formula, case, functional, remark, vertical level above valence band of monolayer WS2 (charge 0 to +1) [eV], relaxation energy after the vertical transition (charge 0 to +1) [eV], mass-weighted displacement ΔQ between the charge states (+1/0) [amu^½ Å]
"near-interface V_O, amorphous HfO2 on 1L WS2", "site in the amorphous HfO2 film, 6.1 Å off interface 2, CN = 3 (Hf)", HSE06+D3(BJ), one site in one model; one charge is only metastable; this method missed its lab check; includes rebonding, 1.31, 1.32, 9.5